1. CrMoV2(110) surface (P4/mmm, tetragonal), t_film = 8.4 Å: r²SCAN surface energy 2.92 J/m²
2. CuBaAs(001) surface (P213, cubic), t_film = 16.5 Å: PET-OMAD-S+D3(BJ) (machine-learned potential) surface energy 1.02 J/m²
3. thallium periodate(001) surface (I41/a, tetragonal), t_film = 12.6 Å: GGA-PBEsol surface energy 0.14 J/m²
4. Co2Fe7(10-10) surface (P-3m1, trigonal), t_film = 3.4 Å: MEAM (force field) surface energy 2.47 J/m²
5. ScAuZnAl (F-43m), (110) surface, 4.5 Å film: HSE (remark: doubtful: it includes the strain energy of another functional's geometry) surface energy 1.18 J/m²
6. InCu2LaO4(11-20) surface (P-3m1, trigonal), t_film = 5.4 Å: HSE12s+SOC (remark: doubtful: it includes the strain energy of another functional's geometry) surface energy 0.72 J/m²
7. Sn2Ni3CuSb(010) surface (Cm, monoclinic), t_film = 8.0 Å: BEEF-vdW (remark: doubtful: it includes the strain energy of another functional's geometry) surface energy 1.14 J/m²
8. Bi2Ti6P(10-10) surface (P-62m, hexagonal), t_film = 6.3 Å: r²SCAN surface energy 1.21 J/m²
9. AgIrZrSc(110) surface (F-43m, cubic), t_film = 4.7 Å: r²SCAN surface energy 1.29 J/m²
10. AgPt4(100) surface (C2/m, monoclinic), t_film = 12.2 Å: TM (remark: doubtful: it includes the strain energy of another functional's geometry) surface energy 2.31 J/m²
11. Zn4Au3Mg(010) surface (C2/m, monoclinic), t_film = 3.6 Å: HSE (remark: doubtful: it includes the strain energy of another functional's geometry) surface energy 1.01 J/m²
12. Pd4YSb2(001) surface (P42/mnm, tetragonal), t_film = 6.5 Å: r²SCAN surface energy 1.19 J/m²